Q: What does HSE06 give for perovskite-type rubidium niobate (space group Amm2)?
A: The magnetization M is 0.00 Bohr magnetons per atom.

Task: estimate the r²SCAN+rVV10 result for NaHgSbSe3 (space group P213).
Answer: magnetization M 0.00 Bohr magnetons per atom

Q: What does rev-vdW-DF2 give for bismuth sulfoiodide (space group C2/m)?
A: The magnetization M is 0.00 Bohr magnetons per atom.

Task: estimate the optB86b-vdW result for PbFCl-type lanthanum oxychloride.
Answer: magnetization M 0.00 Bohr magnetons per atom

Q: What does r²SCAN+rVV10 give for Lu2SnTe4 (space group Fd-3m)?
A: The magnetization M is 0.00 Bohr magnetons per atom.

Task: estimate the r2SCAN result for Sc3TaN4 (space group Pm-3m).
Answer: magnetization M 0.00 Bohr magnetons per atom

Q: What does r2SCAN give for CaYPd4Au2 (space group I4/mmm)?
A: The magnetization M is 0.00 Bohr magnetons per atom.

Q: What does r2SCAN give for Y3Pd20Si6 (space group Fm-3m)?
A: The magnetization M is 0.00 Bohr magnetons per atom.

Task: estimate the r2SCAN result for Th4Si3 (space group I-43d).
Answer: magnetization M 0.00 Bohr magnetons per atom

Task: estimate the LDA result for LaPd2Si2 (space group I4/mmm).
Answer: magnetization M 0.00 Bohr magnetons per atom

Q: What does PBEsol give for ErSc3O6 (space group Cc) (remark: 4f moments left out)?
A: The magnetization M is 0.00 Bohr magnetons per atom.

Task: estimate the HSE06+D3 result for chalcopyrite AgInSe2 (space group I-42d).
Answer: magnetization M 0.00 Bohr magnetons per atom

Task: estimate the rev-vdW-DF2 result for arsenic triselenide (space group R-3m).
Answer: magnetization M 0.00 Bohr magnetons per atom

Q: What does r2SCAN give for Rb2U3O8(IO3)4 (space group P-1)?
A: The magnetization M is 0.00 Bohr magnetons per atom.

Task: estimate the r2SCAN result for Ba2NdGaO5 (space group P21) (remark: 4f moments left out).
Answer: magnetization M 0.00 Bohr magnetons per atom

Q: What does r2SCAN give for KLiTe (space group P4/nmm)?
A: The magnetization M is 0.00 Bohr magnetons per atom.